Computed values

| compound | system | functional | remark | result |
|---|---|---|---|---|
| silanol-terminated alpha-quartz SiO₂ (0001) surface, 9.7 OH nm⁻², all geminal | etch step (*O)SiF3 + HF(g) + HF(g) → *OH + HF(g) + SiF4(g) (HF breaking the last Si-O back bond, with a second HF as the proton's relay; once the site has reacted with 1 HF), 1.44 nm² cell | HSE06-D3(BJ)//r2SCAN+rVV10 | not checked against measurements | co-adsorption energy of both molecules before reaction (negative if bound) -1.00 eV |
| fluorinated (111) surface of bixbyite Y₂O₃ (9.3 F per nm²) | etch step *YF3 + *O + HF(g) + H2O(g) → *YF3-F + *O-H + H2O(g) (HF splitting its H-F bond over YF3 and O, with H2O as the proton's relay), 1.94 nm² cell | r2SCAN+rVV10 | not checked against measurements; the surface has many forms, and lower ones may exist | co-adsorption energy of the two reactant molecules (negative if bound) -1.60 eV; energy of the separated products relative to the separated reactants -0.29 eV; reaction energy before product desorption (relative to isolated reactants) -1.17 eV |
| β-Si₃N₄(0001) with a NH₂ coverage of 6.0 nm⁻² and a NH coverage of 6.0 nm⁻² | etch step (*N)SiF3 + HF(g) + H2O(g) → *NH + H2O(g) + SiF4(g) (HF breaking the last Si-N back bond, with H2O as the proton's relay; once the site has reacted with 2 HF; the site also has a dative bond), 1.50 nm² cell | HSE06-D3(BJ)//r2SCAN+rVV10 | not checked against measurements; a proton is already shared or passed in the adsorbed state; the reference surface relaxed to a lower form | co-adsorption energy of both molecules before reaction (negative if bound) -1.35 eV |
| H-covered Ge(111) with one adatom bound to each topmost Ge | etch step (*Ge)SiH3 + HF(g) + H2O(g) → *GeH + H2O(g) + SiH3F(g) (HF breaking the last Si-Ge back bond, with H2O as the proton's relay), 1.25 nm² cell | HSE06-D3(BJ)//r2SCAN+rVV10 with a ωB97M-V cluster correction | not checked against measurements | co-adsorption energy of the two reactant molecules (negative if bound) -0.65 eV; energy of the separated products relative to the separated reactants -0.81 eV; reaction energy before product desorption (relative to isolated reactants) -1.28 eV; energy to remove the two co-adsorbed product molecules to the gas phase 0.47 eV |